| Compound | Symmetry | lab value | Method | Result |
|---|---|---|---|---|
| Gd5Y3O12 | I2_12_12_1, #24 | - | HSE06 hybrid DFT | theoretical minimum direct energy gap 5.33 eV; theoretical band gap with SOC 5.28 eV |
| Mg2Si2As3P | C2, #5 | - | HSE06 hybrid DFT | theoretical minimum direct energy gap 1.83 eV |
| antifluorite Li2Te | - | - | HSE06 hybrid DFT | theoretical minimum direct energy gap 3.99 eV |
| KCr3O8 | C2/m, #12 | - | HSE06 hybrid DFT | theoretical minimum direct energy gap 3.38 eV; crystal density 2.91 g/cm³; formation energy ΔE_cp relative to the most competing phases 5 meV/atom |
| MgGa2Se2S2 | R-3m, #166 | - | HSE06 hybrid DFT | theoretical minimum direct energy gap 2.38 eV; theoretical band gap with SOC 2.33 eV |
| double perovskite Ba2MnWO6 | Fm-3m | - | HSE06 hybrid DFT | theoretical minimum direct energy gap 3.19 eV |
| Sr3SnS4 | Pmmm | - | HSE06 hybrid DFT | theoretical minimum direct energy gap 2.23 eV |
| Ba4SnS5 | R-3m, #166 | - | r2SCAN+rVV10 | theoretical minimum direct energy gap 1.97 eV |
| Ba6Y2In4O15 | P2/c, #13 | - | HSE06 hybrid DFT | theoretical minimum direct energy gap 3.46 eV |
| hauerite (MnS2) | Pa-3, #205 | - | r2SCAN meta-GGA | theoretical minimum direct energy gap 1.29 eV |
| Li2HgSnSe4 | I-42m, #121 | Li2HgSnSe4 (Pmn21): band gap = 1.93 eV (single crystal) | HSE06 hybrid DFT | theoretical minimum direct energy gap 1.75 eV; theoretical band gap with SOC 1.62 eV |
| InSiTe3 | P-31m | - | HSE06 hybrid DFT | theoretical minimum direct energy gap 1.26 eV |
| V3Si2O8 | P2_1/c, #14 | - | HSE06 hybrid DFT | theoretical minimum direct energy gap 0.65 eV |
| Cu2GeO3 | Cc, #9 | - | HSE06 hybrid DFT | theoretical minimum direct energy gap 1.70 eV |
| K3Mg2Cl7 | I4/mmm, #139 | - | HSE06 hybrid DFT | theoretical minimum direct energy gap 6.47 eV |
| Na4WO5 | P-1 | - | HSE06 hybrid DFT | theoretical minimum direct energy gap 5.06 eV |
| Zn2Sn2As3P | C2, #5 | - | r2SCAN meta-GGA | theoretical minimum direct energy gap 0.54 eV |
| ZnAl2Se2S2 | Imma, #74 | - | r2SCAN meta-GGA | theoretical minimum direct energy gap 2.22 eV |
| BaSeF | Cmce, #64 | - | HSE06 hybrid DFT | theoretical minimum direct energy gap 2.62 eV |
| zinc-blende InP | - | band gap = 1.34 eV (zincblende, 300 K, direct), density = 4.787 g/cm³ (cubic -43m) | HSE06 hybrid DFT | theoretical minimum direct energy gap 1.36 eV; crystal density 4.70 g/cm³ |
| Mg7Hf(BO3)6 | R-3, #148 | - | HSE06 hybrid DFT | theoretical minimum direct energy gap 6.59 eV |
| Sr2GaTaO6 | I4/m, #87 | - | HSE06 hybrid DFT | theoretical minimum direct energy gap 5.69 eV; theoretical band gap with SOC 5.59 eV |
| cubic antiperovskite Ca3AsN | - | - | HSE06 hybrid DFT | theoretical minimum direct energy gap 1.50 eV |
| PtGeSe | Pca2_1, #29 | density = 10.52 g/cm³ (orthorhombic, X-ray density) | HSE06 hybrid DFT | theoretical minimum direct energy gap 1.54 eV; crystal density 10.48 g/cm³; formation energy ΔE_cp relative to the most competing phases -172 meV/atom |
| HfV2O6 | C2/m, #12 | - | HSE06 hybrid DFT | theoretical minimum direct energy gap 3.01 eV; crystal density 5.09 g/cm³; formation energy ΔE_cp relative to the most competing phases 19 meV/atom |
| Mg5Si2O8F2 | P2_1/c, #14 | - | HSE06 hybrid DFT | theoretical minimum direct energy gap 7.08 eV |
| Li2InAlSe4 | I-4, #82 | - | HSE06 hybrid DFT | theoretical minimum direct energy gap 3.19 eV; theoretical band gap with SOC 3.07 eV |
| Ba2Pd(AsO4)2 | C2/m | - | HSE06 hybrid DFT | theoretical minimum direct energy gap 3.69 eV |
| Li2Cu5Si4O14 | P-1, #2 | - | r2SCAN+U | theoretical minimum direct energy gap 2.44 eV |
| AgVAs2S6 | P1, #1 | - | HSE06 hybrid DFT | theoretical minimum direct energy gap 1.90 eV |
| Na2PdP2O7 | C2/c, #15 | - | r2SCAN+rVV10 | theoretical minimum direct energy gap 2.03 eV |
| Ba2SiTe4 | P2_1/m, #11 | - | HSE06 hybrid DFT | theoretical minimum direct energy gap 1.83 eV; theoretical band gap with SOC 1.60 eV |